crystal, symmetry, system, method, average outward breathing displacement of the defect's nearest neighbours [Å], displacement d_max of the most displaced host atom [Å]
rhombohedral Al4Ti2C5, "R-3m, no. 166", "neutral vacant titanium site (VTi), periodic cell with 33 atoms", r²SCAN, 0.114, 0.148